First-principles data

Calculations on Mg_W in a-W₃₉Si₂₃N₃₈ (arithmetic mean over sites) with r2SCAN meta-GGA (remark: not checked against measurements; a learned potential made the glass; some hops don't start from their lowest state; some hops end in hardly any well; sites were chosen for an easy hop of the host's atom) yield a barrier to hop into a neighbouring W vacancy of 0.51 eV.